Computed values

| formula | symmetry | case | method | remark | result |
|---|---|---|---|---|---|
| zinc-blende CdS | F-43m | interstitial Ru | DD-RSH-CAM | - | minimum Ru–S interatomic distance in charge state +3 2.40 Å; minimum Ru–S interatomic distance in charge state +2 2.41 Å; minimum Ru–S interatomic distance in charge state +1 2.56 Å |
| alpha-alumina | R-3c | copper interstitial defect (Cu(i)), charge 0, spin 1/2, about C1 symmetry, nucleus: Cu with 6 O at 2.01 to 2.35 Å and 2 Al at 2.12 to 2.28 Å, part of the defect, 2.12 Å from the atom with the most spin | HSE06 | transition-metal guests' couplings missed their lab check; this charge is never the stable one | copper-63 hyperfine interaction along the principal axis of weakest coupling 2615 MHz; principal copper-63 hyperfine component of intermediate magnitude 2637 MHz; largest-magnitude principal value of the ⁶³Cu hyperfine tensor 2827 MHz; core-polarization contribution to the isotropic hyperfine coupling constant of ⁶³Cu 13.3 MHz |
| a-SiO2 with a surface OH coverage of 4.1 per nm² | - | reaction O-H* + Ru(tmm)(CO)3 → O-Ru(CO)3(tmm·H)* (Ru(tmm)(CO)3 = tricarbonyl(trimethylenemethane)ruthenium) at a full inhibitor layer of benzotriazole (bound by benzotriazole + OH* → C6H4N3* + H2O; 2.1 per nm²), less one molecule per cell,, 1.45 nm² cell, gas at 10 Pa | transition-state theory on HSE06-D3(BJ)//r²SCAN+rVV10 | not checked against measurements; a lower path may exist; one patch of a glass that a learned potential made; the reference layer relaxed to a lower form; the slab has a lower form; with estimated vibrations | Arrhenius activation energy for reaction from the adsorbed state (250 °C) 1.63 eV; log10 of the rate constant from the adsorbed state in s⁻¹ at 250 °C -2.7; common logarithm of the rate coefficient for the reverse process (per second) at 250 °C -1.1; log10 of the forward rate per site in s⁻¹ at 250 °C, ignoring the reverse reaction -9.6 |
| low-density non-crystalline InGaZnO4 (mass density 4.75 g/cm³) | - | Zn atom (bonded to 4 O; 2.47 Å from the defect) at interstitial H (charge -1; as a hydroxyl; nearest metals Ga at 2.3 Å, Zn at 2.5 Å, Ga at 2.7 Å, Ga at 2.8 Å and Zn at 3.0 Å) | LAK on r²SCAN geometries | such values missed their lab check; a learned potential made the glass; it may ionize in a larger cell; metals trap two of the electrons, and in HSE06 such forms are almost never as stable as charge +1; includes a lasting rearrangement of the glass | C_Q(⁶⁷Zn) 18.1 MHz |